Simulation summary

According to PBE, ordered Sn0.25Si0.25Ge0.5 (P-4m2, No. 115) has a density of 4.720 g/cm³, a mean distance to the nearest neighbour of 2.516 Å, a mean distance from Sn to its 4 nearest neighbours of 2.643 Å and a mean distance from Si to its 4 nearest neighbours of 2.473 Å.
According to PBEsol, a neutral O vacancy (site 1 of 2) in PdCu2O4 (C2/c) (28-atom cell) has a mean outward shift of the defect site's first shell of neighbours of -0.023 Å and a largest shift of a host atom of 0.335 Å.
At the PBE level, the (11-20) surface of CdZnS2 (P3m1) (7.9 Å film) shows a surface energy of 0.28 J/m2.
At the EAM (force field) level, Fe3Co2Pd (Cmmm, No. 65) (remark: doubtful: it relaxed to a cell whose proportions differ from the given one's by over 8%; without LO-TO splitting) shows a highest zone-center phonon of 309 cm-1.